Simulation summary

r²SCAN predicts that dizinc titanate (space group P4_322, #95) (at 300 kelvin) has a cubic forces at classical thermal displacements percent of harmonic of 17, a four phonon percent of heat carrying phonons scattering of 9 and a tunnelling percent of conductivity of 14.